Simulation summary

Calculations on the thermal ALD cycle MoCl₅ / purge / B₂H₆ / purge for Mo on Mo(110) (doses: 10 Pa for 2 s then 100 Pa for 10 s, with 5 s purges) with a mean-field microkinetic model on RPBE//rev-vdW-DF2 (worse than guessing on published processes) (remark: this model missed its lab check; self-limited growth) yield a net GPC (Mo, 300 °C) of 0.45 atoms/nm² and a net GPC (Mo, 400 °C) of 7.8 atoms/nm².